First-principles data

Compound & Space group & System & Theory & Remark & Solution enthalpy referenced to the pure solute element [eV] \\
\hline
tetragonal ditantalum silicide & I4/mcm & isolated As solute atom & r2SCAN meta-GGA & it replaces Si; with a chemical potential of -1.64 eV for the replaced atom & -0.71 \\
cubic AgCu$_{7}$ & Fm-3m & isolated Al solute atom & r2SCAN meta-GGA & it replaces Ag; with a chemical potential of 0.0 eV for the replaced atom & -1.28 \\
L12-ordered IrMn$_{3}$ & - & isolated Sn solute atom & r2SCAN meta-GGA & it replaces Ir; with a chemical potential of -1.45 eV for the replaced atom & 0.31 \\
tetragonal GaHf$_{2}$ & I4/mcm & isolated Mn solute atom & r2SCAN meta-GGA & it replaces Ga; with a chemical potential of -1.4 eV for the replaced atom & 0.21 \\
antiperovskite Ba$_{3}$OSn & Pm-3m & isolated La solute atom & r2SCAN+rVV10 & it replaces Ba; with a chemical potential of -0.97 eV for the replaced atom & -0.91 \\
orthorhombic LaRhSn$_{2}$ & Cmcm & isolated Si solute atom & r2SCAN meta-GGA & it replaces Sn; with a chemical potential of -0.56 eV for the replaced atom & -0.81 \\
C49 hafnium disilicide & - & isolated Cr solute atom & r2SCAN meta-GGA & it replaces Hf; with a chemical potential of -1.71 eV for the replaced atom & 0.75 \\
δ-niobium nitride & - & isolated Al solute atom & r2SCAN meta-GGA & it replaces Nb; with a chemical potential of -0.69 eV for the replaced atom & -1.18 \\